DFT results

According to HSE06+D3(BJ), Lu2ZrN2 (R-3m) has a mean atomic volume of 15 A^3/atom.